First-principles data

* Pca2_1 HfO$_2$:(Al,Sc) with 3.12% Al and 3.12% Sc on the cation sublattice and 1.56% charge-compensating V_O on the O sublattice, zero pressure, one Hf$_{30}$AlScO$_{63}$ SQS: r2SCAN+rVV10 ⟨Z*⟩ of Al 3.32 e, ⟨Z*⟩ of Hf 5.16 e, ⟨Z*⟩ of Sc 4.00 e, ⟨Z*⟩ of O -2.57 e